DFT results

When N_O at the 180° domain wall on (100) in polar orthorhombic HfO2 (space group Pca2_1) (with the tetragonal pattern reversed and the polar layers in register, charge -1, defect at (0.25, 0.75, 0.25) of the non-polar parent's cell, 3-fold O site, one defect per 51 Å² of wall, wall moving with oxygen crossing the cation plane) is calculated with HSE06 on r2SCAN+rVV10 geometries (remark: not checked against measurements), the barrier for the same area of wall without the defect is 0.097 eV. We ran ωB97X-D3(BJ) on gaseous SnOCl (name: chlorooxotin) and found that its Hirshfeld charge on the Sn atom is 0.51 e, its Hirshfeld charge on the O atom is -0.27 e, its Hirshfeld charge on the Cl atom is -0.23 e, its Hirshfeld spin population on the Sn atom is 0.02, its Hirshfeld spin population on the O atom is 0.94 and its Hirshfeld spin population on the Cl atom is 0.04. When a nearest-neighbor v_Si–v_C pair in 3C-SiC (space group F-43m, #216) (lowest-energy structure taken separately for each charge) is calculated with r2SCAN (remark: not checked against measurements), the relaxation volume (charge 0) is -1.1 Å³, the slope of the formation energy with tensile biaxial strain in the (001) plane (charge 0) is 22 meV/%, the slope of the formation energy with tensile strain under uniaxial stress along [110] (charge 0, minimum over orientations) is -20 meV/% and the slope of the formation energy with tensile strain under uniaxial stress along [110] (charge 0, maximum over orientations) is 43 meV/%. We ran RPBE on r2SCAN geometries on an extra Sn atom in amorphous Ta50C25N25 (relaxed from the largest voids, mean over sites) (remark: the same calculation in r2SCAN missed its lab check; a learned potential made the glass; other atoms move most in some hops; a lower path may be missing; the glass settled further at some sites; single hops understate the barrier to diffusion) and found that its barrier of the easiest single hop is 1.75 eV and its solution energy at the easiest hop's saddle (against bulk Sn) is 3.96 eV. We ran HSE06 on r2SCAN geometries on the intrinsic I1 fault on the (0001) plane in InN (space group P63mc, #186) (remark: not checked against measurements) and found that its fault energy is 50.7 mJ/m². We ran DD-r2SCAN on a Br_O center in baddeleyite-type HfO2 (at the O site with 3 Hf neighbors (average distance 2.08 Å), spin moment 1 μB in the +4 charge state and 0 μB in the +3 charge state) (remark: it has rearranged away from the named sites; one charge is never the lowest (negative U); the host also self-traps holes; such barriers missed their lab check, and real ones can be far lower) and found that its classical capture barrier from the configuration-coordinate curves (hole capture at charge +3) is 0.09 eV. When interstitial O in non-crystalline In-Ga oxide of metal ratio In:Ga = 3:1 (peroxide site, bond lengths at q = 0: O(1)–Ga 1.95 Å, O(1)–In 2.22 Å, O(2)–Ga 1.93 Å, O(2)–In 2.33 Å) is calculated with r2SCAN (remark: a learned potential made the glass; not checked against measurements, and a related check on crystals missed; a single hole may be bound too weakly; one site in one model), the effective correlation energy U is -0.23 eV. When substitutional W on the Ta site in amorphous TaC (averaged over the different sites) is calculated with r2SCAN (remark: not checked against measurements; a learned potential made the glass), the substitution energy (against bulk W and bulk Ta) is 1.20 eV. When the MoO2Br2/SiH4 thermal ALD process for Mo on Mo(110) (doses: 10 Pa for 2 s then 100 Pa for 10 s, with 5 s purges) is calculated with a mean-field microkinetic model on r2SCAN+rVV10//rev-vdW-DF2 (worse than guessing on published processes) (remark: this model missed its lab check; saturation is unsure, as dense layers rebuild the surface; no growth of Mo, with solid Si favoured; that may be false, as this functional puts deposition too far uphill), the net Mo growth per cycle (100 °C) is 0.00 atoms/nm², the net Mo growth per cycle (200 °C) is 0.00 atoms/nm², the net Mo growth per cycle (300 °C) is 0.00 atoms/nm² and the net Mo growth per cycle (400 °C) is 0.00 atoms/nm². When the gas-phase ion-pair formation e⁻ + CF3COMe → CH3C(O)CF2⁺ + F⁻ + e⁻ (parent molecule: 1,1,1-trifluoroacetone) is calculated with ωB97M-V//ωB97X-D3(BJ) (remark: not checked against measurements), the thermochemical threshold energy at 0 K is 10.26 eV. We ran rev-vdW-DF2 on CO adsorbed on Si-terminated Mo5Si3(110) (remark: this method missed its lab check on binding energies) and found that its harmonic free energy of adsorption at 10 Pa (200 °C) is -0.48 eV, its harmonic free energy of adsorption at 10 Pa (300 °C) is -0.25 eV and its harmonic free energy of adsorption at 10 Pa (400 °C) is -0.03 eV. We ran a mean-field microkinetic model on rev-vdW-DF2 (worse than guessing on published processes) on Rh deposition on an Rh(211) substrate by thermal ALD with sequential exposures to Rh(C5H7O2)(CO)2 and O2 (doses: 10 Pa for 2 s then 100 Pa for 10 s, with 5 s purges, acac: acetylacetonate) (remark: this model missed its lab check; every site acts as a step edge in the model; the precursor already loosens a ligand as it lands; the model has no sink for the precursor's carbon, so any that stays limits growth; saturation is unsure, as dense layers rebuild the surface; self-limited growth) and found that its net Rh growth per cycle (200 °C) is 4.6 atoms/nm², its net Rh growth per cycle (300 °C) is 4.5 atoms/nm² and its net Rh growth per cycle (400 °C) is 4.6 atoms/nm². We ran rev-vdW-DF2 on r2SCAN+rVV10 geometries on single Ni atom on freestanding pristine monolayer 1T-PtSe2 (remark: not checked against measurements; may not be converged) and found that its barrier to pass through the sheet from where it lands is 1.28 eV. When gaseous SnH2(NMe2)2 (name: bis(dimethylamido)dihydridotin) is calculated with ωB97M-V//ωB97X-D3(BJ), the change in the cation's energy on relaxing from the neutral's geometry is -0.67 eV. We ran ωB97M(2)//PBE0-D3(BJ) on gaseous CrBr3 and found that its energy of the broken-symmetry doublet relative to the quartet is 82.1 kJ/mol. When an O atom (neighbours In at 2.15 Å (which has 5 O), In at 2.18 Å (5 O), In at 2.21 Å (6 O), In at 2.22 Å (5 O); 2.6 Å from the defect) at an O vacancy (charge +1; the missing O was bonded to 3 In and 1 Zn; nearest metals In at 2.0 Å, Zn at 2.1 Å, In at 2.3 Å, In at 2.3 Å and In at 3.7 Å) in amorphous In-Ga-Zn-O (In:Ga:Zn = 2:1:1) is calculated with r2SCAN (remark: a learned potential made the glass; it may ionize in a larger cell; this form is never the stable one in HSE06), the net s spin on the atom (in its PAW sphere) is 0.009 electrons and the net p spin on the atom (in its PAW sphere) is 0.027 electrons. We ran RPBE//r2SCAN+rVV10 on the reaction MoO2Cl2 → MoO2Cl* + Cl* (dissociative adsorption) on unpassivated Ge(100) p(2×2) surface with buckled dimers (cell cross-section 1.28 nm² parallel to the surface) (remark: r2SCAN+rVV10 missed its lab check on barriers) and found that its activation barrier (from the adsorbed state) is 0.36 eV, its transition-state energy (relative to the separated reactants) is 0.05 eV and its reverse barrier is 0.75 eV. When the gas-phase reaction SnCl4 + H2S → SnCl3(SH) + HCl is calculated with PBE0-D3(BJ) (remark: not checked against measurements; the barrier from the reactants' complex may be much higher), the activation enthalpy at 298 K (one step, from separated reactants) is 54.5 kJ/mol and the activation entropy at 298 K and 1 bar (one step, from separated reactants) is -137 J/(mol K). When a free-standing α-Al2O3(01-12) thin film (corundum, R-3c, 8 cation layers) (indexed on a 4.8 × 4.8 × 13.0 Å cell, 2×2 cell, bare, doped with 1 Y for Al per 97 Å² cell, dopants in the second cation layer) is calculated with r2SCAN+rVV10 (remark: this method missed its lab check), the segregation energy from the film's middle (negative if favorable) is -0.715 eV per Y. We ran RPBE//r2SCAN+rVV10 on the reaction Ni(CH3)2* → Ni(CH3)2(g) at the added Ni atom (originally bonded to 4 Cl) on NiCl2(10-14) plus one NiCl2 unit (simulation cell with a 1.44 nm² cross-section parallel to the surface) (remark: not checked against measurements; another spin state is close in energy) and found that its desorption energy of the etch product is 1.05 eV. We ran rev-vdW-DF2 on r2SCAN+rVV10 geometries on one H2 molecule in amorphous phase of MgSiO3 (bottleneck geometry for a single cell: centre to nearest atom of the empty glass 1.74 Å, ring composition 1 Mg, 4 Si and 5 O, shortest guest–glass separation H···O 2.10 Å) (remark: not checked against measurements; a learned potential made the glass) and found that its barrier to permeation (highest point of the easiest path through the glass, relative to the free gas) is 1.36 eV and its barrier to diffusion (highest point of the easiest path through the glass, relative to the lowest site) is 1.44 eV. When an isolated system of one neutral helium atom and one neutral antimony atom (lowest state found, positive when the dipole vector (− to +) points toward Sb) is calculated with scalar-relativistic r2SCAN, the dipole moment (2.4 Å apart) is -0.74 D, the dipole moment (2.6 Å apart) is -0.52 D, the dipole moment (2.8 Å apart) is -0.36 D, the dipole moment (3 Å apart) is -0.25 D and the dipole moment (3.25 Å apart) is -0.15 D. When a Zn atom (with a share of the trapped electrons; neighbours O at 1.93, 2.05 and 2.25 Å; nearest metal Ga at 2.41 Å; 4.02 Å from the defect) at interstitial H (charge -1; as a hydroxyl; nearest metals Zn at 2.3 Å, Zn at 2.3 Å, Ga at 2.5 Å, Ga at 2.8 Å and In at 3.0 Å) in amorphous In-Ga-Zn-O (In:Ga:Zn = 1:1:2) is calculated with LAK on r2SCAN geometries (remark: such values missed their lab check; a learned potential made the glass; metals trap two of the electrons, and in HSE06 such forms are almost never as stable as charge +1), the quadrupole coupling C_Q of ⁶⁷Zn is 30.5 MHz and the field-gradient asymmetry η is 0.82. We ran r2SCAN on In on Ti's site in C54 TiSi2 (space group Fddd) (remark: not checked against measurements) and found that its lowest principal value of the elastic dipole (positive if it expands the crystal) is 5.6 eV, its middle principal value of the elastic dipole (positive if it expands the crystal) is 10.9 eV and its highest principal value of the elastic dipole (positive if it expands the crystal) is 13.5 eV. We ran r2SCAN-D4//ωB97X-D3(BJ) on the gas-phase dissociative electron attachment e⁻ + ZnEt(NHMe) → Zn(NHMe) + C2H5⁻ (remark: not checked against measurements) and found that its thermochemical threshold energy at 0 K is 3.15 eV. We ran LAK + Boltzmann transport with a constant mean free path on RhHg2 (space group P4/mmm, #123) (at the r2SCAN equilibrium geometry) (remark: not checked against measurements) and found that its transverse orbital magnetoresistance Δρ/ρ (averaged over three axes, with field times mean free path at 100 T nm) is 0.80 %, its transverse orbital magnetoresistance Δρ/ρ (averaged over three axes, with field times mean free path at 1000 T nm) is 22 %, its longitudinal orbital magnetoresistance Δρ/ρ (averaged over three axes, with field times mean free path at 100 T nm) is 0.22 % and its longitudinal orbital magnetoresistance Δρ/ρ (averaged over three axes, with field times mean free path at 1000 T nm) is 7.2 %. We ran PBEsol on the band of the bend of OH bonded to two Al (the 3rd highest in wavenumber of 3 such; 2 modes per cell) at the reacting site before the step O-H* + O-HfCl3* → (O)2HfCl2* + HCl (earlier: HfCl4 binds at O-H and loses Cl as HCl) on hydroxylated α-Al2O3(0001) surface with 15.3 bridging OH groups per nm² (cell covering 1.4 square nanometres) (remark: not checked against measurements; less sure, as it couples to atoms that were held; rough, from few k-points) and found that its infrared intensity (per cell, summed over both in-plane directions) is 640 km/mol. We ran r2SCAN+rVV10 on an Cl-decorated MoS2 single layer, 8.6 Cl adatoms per nm² (simulation cell with a 1.40 nm² cross-section parallel to the surface) (remark: a rebuilt layer, which a real surface needn't reach) and found that its number of broken back bonds in the cell is 14. When S on N's site in Si2CN4 (space group Aea2) (on the 8b site with 1 C neighbours at a mean 1.21 Å) is calculated with HSE06, the distance from the S atom to its nearest neighbour, C (charge +1) is 1.61 Å, the displacement of the S atom from the lattice site (charge +1) is 0.86 Å, the distance from the S atom to its nearest neighbour, C (charge 0) is 1.73 Å, the displacement of the S atom from the lattice site (charge 0) is 0.73 Å, the distance from the S atom to its nearest neighbour, Si (charge -1) is 2.00 Å and the displacement of the S atom from the lattice site (charge -1) is 0.82 Å. When NiF3 (space group R-3, #148) is calculated with RPBE//rev-vdW-DF2 (remark: open d shells are described poorly without a U; only collinear orders in a small cell were searched), the net magnetic moment per formula unit is 1 μB and the largest atomic moment is 1.38 μB. We ran scalar-relativistic Hartree-Fock on an isolated system of one neutral chromium atom and one neutral silver atom (state: lowest found, energy reference: free atoms) (remark: not checked against measurements) and found that its interaction energy (2 Å apart) is 2.578 eV, its interaction energy (2.2 Å apart) is 0.965 eV and its interaction energy (2.4 Å apart) is 0.218 eV. We ran rev-vdW-DF2 on the Langmuir-Hinshelwood step hfac* + CH3CH2OH* → Hhfac* + CH3CH2O* on Ir(111) (Hhfac: hexafluoroacetylacetone (enol), hfac: hexafluoroacetylacetonate) (remark: this method missed its lab check; a lower minimum lies just before the saddle; the top lies below the separated reactants or products) and found that its activation barrier from the separately adsorbed reactants is -0.01 eV.